First-principles data

| compound | symmetry | case | functional | remark | result |
|---|---|---|---|---|---|
| amorphous In-Ga-Zn oxide (In:Ga:Zn = 5:1:6) | - | O atom (bonded to 2 In and 3 Zn; 3.75 Å from the defect) at interstitial H (charge -1; as a hydroxyl; nearest metals Zn at 2.1 Å, In at 2.4 Å, Zn at 2.5 Å, Zn at 2.6 Å and Zn at 2.9 Å) | HSE06 on r2SCAN geometries | such values missed their lab check; a learned potential made the glass; the structure isn't a minimum in HSE06; it may ionize in a larger cell; metals trap two of the electrons, and in HSE06 such forms are almost never as stable as charge +1; includes a lasting rearrangement of the glass | quadrupole coupling C_Q of ¹⁷O -1.16 MHz |
| dissociation of gaseous SrS into Sr and S atoms | - | - | ωB97M-V//ωB97X-D3(BJ) | not checked against measurements | bond dissociation energy at 0 K 3.37 eV |
| orthorhombic HfSi₂ | #63 | random substitution of silicon by hafnium, 5.9 defects per 100 lattice sites, i.e. 9% of the Si sublattice | r2SCAN on PBEsol geometries | many defects may have changed form on relaxing; a cell changed shape, which a film might not allow | density of states at the Fermi level 0.29 states/(eV atom) |
| wurtzite-structure GaN with 37.5% of its cation sites occupied by Sc | - | stress-free, Ga₃₀Sc₁₈N₄₈ SQS supercell, one configuration | r2SCAN+rVV10 | - | mean Born effective charge of Ga (perpendicular to c) 2.73 e; mean Born effective charge of Ga (along c) 2.82 e; mean Born effective charge of Sc (perpendicular to c) 3.03 e; mean Born effective charge of Sc (along c) 3.29 e; mean Born effective charge of N (perpendicular to c) -2.84 e; mean Born effective charge of N (along c) -3.00 e |
| amorphous Ga-Zn oxide (Ga:Zn = 1:2) | - | O atom (bonded to 1 Ga and 2 Zn; 3.09 Å from the defect) at interstitial H (charge -1; as H on metal; nearest metals Zn at 1.6 Å, Zn at 1.6 Å, Zn at 2.6 Å, Zn at 2.8 Å and Zn at 3.5 Å) | r2SCAN | not checked against measurements; a learned potential made the glass; usually not the lowest form at this charge; includes a lasting rearrangement of the glass; without the cell's charged background, about 0.2 eV higher per unit of positive charge; with the core hole its sign may differ | initial-state O 1s binding-energy shift (relative to its element's mean in the defect-free film) -0.02 eV; initial-state O 1s binding-energy shift (relative to the same atom without the defect) 0.48 eV |
| process e⁻ + Si(OH)₂ → Si(OH)⁻ + OH (DEA, gas phase) | - | - | ωB97M-V//ωB97X-D3(BJ) | not checked against measurements | thermochemical threshold energy at 0 K 5.10 eV |
| H₂O + Si(OH)₃(GeH₃) reaction yielding Si(OH)₄ + GeH₄ in water | - | pure water as a continuum only, non-dissociated solutes at 1 mol/L | PBE0-D3(BJ)/SMD//B3LYP-D4 | checked against only a few measurements | Gibbs energy of reaction at 25 °C -96.2 kJ/mol |
| substitutional F on the O site in amorphous In-Ga-O (In:Ga = 3:1) | - | in place of an O atom that was bonded to Ga at 1.81 and 1.99 Å and In at 2.10 Å, Fermi level at the bottom of the conduction band, with 1/2 F₂ and 1/2 O₂ as references | HSE06 (relaxed in HSE06) | a learned potential made the glass; not checked against measurements; one site in one model; includes a lasting rearrangement of the glass | formation energy (charge -1) 0.82 eV |
| bare W(110) | - | reaction Hf(NMe2)4 → C8H23HfN4* + H* (by C-H scission; Hf(NMe2)4 = tetrakis(dimethylamido)hafnium) at a full inhibitor layer of butanethiol (bound by BuSH → C4H9* + S* + ½ H2; 2.7 per nm²), less one molecule per cell,, 1.48 nm² cell, gas at 10 Pa | transition-state theory on r2SCAN+rVV10 | not checked against measurements; an unconfirmed saddle; assumes that the H is carried off; with estimated vibrations | log10 of the net rate per site in s⁻¹, ignoring competing reactions (150 °C) 1.8; log10 of the net rate per site in s⁻¹, ignoring competing reactions (250 °C) 0.2; log10 of the net rate per site in s⁻¹, ignoring competing reactions (350 °C) -0.9 |
| Hf(NMe2)4 adsorbed on bare C54-TiSi2(001) | - | associative (non-dissociative) adsorption at 0.64 nm⁻² | rev-vdW-DF2 | not checked against measurements; the thin slab distorts; the surface is metastable, as it has a lower form | adsorption energy (negative if bound) -3.24 eV |
| a-SiO₂ (4.1 OH/nm²) | - | reaction O-H* + MoO2Br2 → O-MoOBr2(OH)*, 10 Pa gas pressure, 1.45 nm² cell | transition-state theory on optB88-vdW//r2SCAN+rVV10 | r2SCAN+rVV10 missed its lab check on sticking probabilities; one patch of a glass that a learned potential made; the product can fall back, so it assumes a further step that takes 1 s; the slab has a lower form; with estimated vibrations | log10 of the net rate per site in s⁻¹, ignoring competing reactions (150 °C) -9.4; log10 of the net rate per site in s⁻¹, ignoring competing reactions (250 °C) -10.4; log10 of the net rate per site in s⁻¹, ignoring competing reactions (350 °C) -11.0; log10 of the net rate per site in s⁻¹, ignoring competing reactions (450 °C) -11.5 |
| the reaction Mo(C2H5)F2* → MoF2* + C2H5* on Mo(110) | - | - | harmonic transition-state theory on optB88-vdW//rev-vdW-DF2 | the same calculation in rev-vdW-DF2 missed its lab check on barriers | log10 of the forward rate constant in s⁻¹ (200 °C) 8.9; log10 of the forward rate constant in s⁻¹ (300 °C) 9.6; log10 of the forward rate constant in s⁻¹ (400 °C) 10.1; log10 of the backward rate constant in s⁻¹ (300 °C, per site at unit coverages) 4.5 |
| α-Al2O3 | R-3c | Rh on Al's site, net spin 1 μB at charge -3 and 0 μB at charge -4 | r2SCAN | one charge is never the lowest (negative U); an unsure charge correction; such energies were too low in their lab check | vertical photoionization energy (electron release from charge -4) 2.28 eV; vertical emission energy if radiative (hole capture at charge -4) 4.87 eV |
| chain-C6 adsorbed on Al/Ni-terminated NiAl(110) | - | chain-C6: a chain of bare carbon atoms | rev-vdW-DF2 | this method missed its lab check | formation energy (against CH4(g) and H2(g)) 11.66 eV |
| H-adatom–Mo-vacancy complex in a free-standing 2H-MoSe₂ monolayer | - | - | r2SCAN+rVV10 | not checked against measurements | binding energy (positive if they attract) (between neutral defects) 2.07 eV |
| gas-phase reaction Sn(hmds)2 + NH3 → Sn(NH2)(hmds) + SiMe3(NHSiMe3) | - | hmds: bis(trimethylsilyl)amido | transition-state theory on PBE0-D3(BJ) | not checked against measurements; the saddle lies below the separated products; the barrier from the reactants' complex may be much higher | log10 of the rate per molecule in s⁻¹ under 100 Pa of the co-reactant (200 °C) 1.5; log10 of the rate per molecule in s⁻¹ under 100 Pa of the co-reactant (300 °C) 1.6; log10 of the rate per molecule in s⁻¹ under 100 Pa of the co-reactant (400 °C) 1.7 |